Simulation summary

SnGeSe2, isolated sheet, under an in-plane biaxial strain of +4.8%; PBE; average nearest-neighbour interatomic distance: 2.618 angstrom; distance between the outermost atomic planes: 2.638 angstrom; shortest Ge–neighbor distance in the first coordination shell: 2.534 angstrom; longest Ge–neighbour distance in the first coordination sphere: 2.719 angstrom
RuNiSi2 (space group #4), ε = -3% along [001], all other strain components zero; PBEsol; average nearest-neighbour interatomic distance: 2.338 angstrom; shortest Ru–neighbor distance in the first coordination shell: 2.362 angstrom; longest Ru–neighbour distance in the first coordination sphere: 2.882 angstrom
CdHgSe2 (space group #115), biaxially strained by +1% in the (001) plane, cell otherwise fixed; PBEsol; average nearest-neighbour interatomic distance: 2.663 angstrom; shortest Cd–neighbor distance in the first coordination shell: 2.658 angstrom; longest Cd–neighbour distance in the first coordination sphere: 2.658 angstrom
Ti2GeSi3 (space group #5), shear strain of +2.25% between the [100] and [010] directions; PBE; average nearest-neighbour interatomic distance: 2.566 angstrom; shortest Ge–neighbor distance in the first coordination shell: 2.570 angstrom; longest Ge–neighbour distance in the first coordination sphere: 2.857 angstrom
strontium lanthanum gallate (SrLaGaO4) (space group #107), keeping the SrLaAlO4 lattice; PBEsol; average nearest-neighbour interatomic distance: 2.077 angstrom; mean distance d_avg of the 6 nearest atoms from the Ga site: 1.952 angstrom
CdMnSeTe (space group #156), keeping the CdZnSeTe lattice; PBE; average nearest-neighbour interatomic distance: 2.624 angstrom; mean distance d_avg of the 4 nearest atoms from the Mn site: 2.638 angstrom
Sr2In3As3 (space group #99), keeping the Ca2In3As3 lattice; PBEsol; average nearest-neighbour interatomic distance: 2.961 angstrom; mean distance d_avg of the 12 nearest atoms from the Sr site: 3.223 angstrom
Co2FeIn (space group #123), keeping the Co2FeAl lattice; PBE; average nearest-neighbour interatomic distance: 2.435 angstrom; mean distance d_avg of the 8 nearest atoms from the In site: 2.574 angstrom
titanium disulfide (TiS2) (space group #164), biaxially strained by +1.5% in the (0001) plane, cell otherwise fixed; PBE+D3(BJ); average nearest-neighbour interatomic distance: 2.420 angstrom; shortest S–neighbor distance in the first coordination shell: 2.420 angstrom; longest S–neighbour distance in the first coordination sphere: 2.420 angstrom
rock-salt LiCl (space group Fm-3m), +2% biaxial strain in the (110) plane, other dimensions held; PBEsol; average nearest-neighbour interatomic distance: 2.556 angstrom; shortest Li–neighbor distance in the first coordination shell: 2.556 angstrom; longest Li–neighbour distance in the first coordination sphere: 2.581 angstrom
GaGe (space group #119), keeping the SnGe lattice; PBEsol; average nearest-neighbour interatomic distance: 2.819 angstrom; mean distance d_avg of the 6 nearest atoms from the Ga site: 2.898 angstrom
Cs2SnGeBr6 (space group P4/m), +2.4% biaxial strain in the (100) plane, other dimensions held; PBEsol; average nearest-neighbour interatomic distance: 3.023 angstrom; shortest Br–neighbor distance in the first coordination shell: 2.766 angstrom; longest Br–neighbour distance in the first coordination sphere: 2.925 angstrom